low-cristobalite SiO2(101) (single-silanol coverage: 4.9 nm⁻²), band of the Zr-O stretch of OH bonded to Zr (one mode per cell) at the reacting site after the step Zr-O-H* + Hf(NMe2)4 → Zr-O-Hf(NMe2)3* + HNMe2 (earlier: ZrCl4 binds at O-H and loses Cl as HCl, then H2O replaces the grafted group's Cl with OH, releasing HCl (three times)), in-plane cell area of 1.6 nm² | r2SCAN+rVV10 (remark: such values missed their lab check in r2SCAN+rVV10; the product may have lower forms; less sure, as it couples to atoms that were held) | harmonic vibrational wavenumber ν̃: 621 cm⁻¹ | harmonic vibrational frequency upon H-to-D isotopic substitution: 601 cm⁻¹
clean Ru(0001), band of the in-plane vibration of H bonded to three Ru (the lower in wavenumber of 2 such; one mode per cell) at the reacting site after the step BH3 → BH2* + H*, in-plane cell area of 1.0 nm² | DFT-PBEsol (remark: such values missed their lab check in r2SCAN+rVV10; the product may have lower forms) | harmonic vibrational wavenumber ν̃: 730 cm⁻¹
clean Mo(110), band of the antisymmetric W-Cl stretch of Cl bonded to Mo and W (one mode per cell) at the reacting site before the step WCl4* → WCl3* + Cl* (earlier: WCl5 dissociates at its bond to Cl), in-plane cell area of 1.1 nm² | rev-vdW-DF2 (remark: such values missed their lab check in r2SCAN+rVV10) | harmonic vibrational wavenumber ν̃: 302 cm⁻¹
amorphous InGaZnO4 surface with 6.9 OH groups per nm², band of the symmetric Si-O stretch of O bonded to Ga and Si (mixed with the Ga-O stretch of O bonded to Ga and Si; one mode per cell) at the reacting site after the step O-H* + O-Si(SiCl3)Cl2* → (O)2Si(SiCl3)Cl* + HCl (earlier: Si2Cl6 binds at O-H and loses Cl as HCl; SiCl3 = trichlorosilyl), in-plane cell area of 1.2 nm² | DFT-PBEsol (remark: such values missed their lab check in r2SCAN+rVV10; one small patch, and a learned potential made the glass; another conformer than in r2SCAN+rVV10; the product may have lower forms) | harmonic vibrational wavenumber ν̃: 939 cm⁻¹
amorphous HfO2 with 6.7 OH per nm², gain peak (mostly the O-H stretch of hydrogen-bonded OH bonded to two Hf) in the infrared difference spectrum (after less before, reacting groups only, field normal to the surface, 20 cm-1 line width) of the step O-H* + SiMe3(NMe2) → O-SiMe3* + HNMe2, 1.2 nm² cell | r2SCAN+rVV10 (remark: such values missed their lab check in r2SCAN+rVV10; one small patch, and a learned potential made the glass; the product may have lower forms) | harmonic vibrational wavenumber ν̃: 3449 cm⁻¹
Ge(100)-(2×1), with one SH and one H on each dimer, and every SH on the same side of the row, band of the bend of SH bonded to Ge (2 modes per cell) at the reacting site after the step S-H* + Hf(NMe2)4 → S-Hf(NMe2)3* + HNMe2, 1.3 nm² cell | rev-vdW-DF2 (remark: the product may have lower forms) | intensity-weighted centroid of the harmonic frequencies: 722 cm⁻¹
a-Si3N4 surface (4.3 NH2 nm⁻², 4.3 NH nm⁻²), band of the Si-N stretch of NH bonded to Hf and Si (mixed with the bend of NH bonded to Hf and Si; one mode per cell) at the reacting site after the step N-H* + HfCl4 → N-HfCl3* + HCl, in-plane cell area of 1.2 nm² | DFT-PBEsol (remark: such values missed their lab check in r2SCAN+rVV10; one small patch, and a learned potential made the glass; the product may have lower forms) | harmonic vibrational wavenumber ν̃: 848 cm⁻¹